Computed values

## (2×1)-reconstructed Ge(100) surface with each dimer atom capped by a single H, etch step (*Ge)2(*GeH)GeH + HBr(g) → (*Ge)2GeHBr + *GeH2 (HBr breaking the Ge-Ge dimer bond), 1.28 nm² cell
r2SCAN+rVV10 results
length of the newly formed Ge–Br bond in the product: 2.34 Å
length of the newly formed Ge–H bond in the product: 1.53 Å